Computed values

Mg2LaPd (Cmcm) | r²SCAN+SOC (remark: doubtful: it includes the strain energy of another functional's geometry) | ΔE_f -0.54 eV atom⁻¹
Cd3Zn2S2Se3 (R3m) | PET-MAD-S 1.6 (machine-learned potential) | incompressibility 56 GPa
La3Rh9B2Ge (P-3m1), neutral Rh monovacancy (V_Rh) (10-fold site), simulation box of 30 atoms | HSE12s | electronic DOS in a window of about ±0.4 eV centered on the Fermi energy 0.371 states/eV per atom
Ta2Ru (I4/mmm) | PBEsol | mean atomic volume 16.2 A^3/atom
TiIrCoSi (F-43m) | HSE12s (remark: not the ground state) | calculated E_gap 1.21 eV
FeCo3PtNi3 (P2/m), Mn-for-Co substitution (Mn_Co) (next to 2 Co, 2 Fe, 6 Ni and 2 Pt), site fraction 1/12 | PBEsol | unit-cell parameter a 5.038 Å | b-axis lattice constant 3.517 Å | c lattice constant 5.075 Å | mean distance between the dopant and its 12 nearest neighbours 2.539 Å | per-atom volume change ΔV/V_0 0.552 %
Cu3Zn (Pm-3m) | PBEsol | mean atomic volume 11.8 A^3/atom
Ta3W2N5 (P-6m2), neutral N vacancy (site 3 of 3), 40-atom cell, from the pure elements | r²SCAN | defect formation energy 3.97 eV